{"formula": "Cu2MnSiSe4", "sg": "I-42m", "xc": "GGA-PBEsol", "average volume per atom [A^3/atom]": 21.0}
{"formula": "monoclinic AlTlPAs", "sg": "Cc, #9", "xc": "WC", "average volume per atom [A^3/atom]": 24.7}
{"formula": "rhombohedral InB3As2Sb2", "sg": "R3m, #160", "xc": "LDA", "average volume per atom [A^3/atom]": 18.6}
{"formula": "tetragonal CuBa2O4", "sg": "I4/mmm, #139", "xc": "LDA", "average volume per atom [A^3/atom]": 14.0}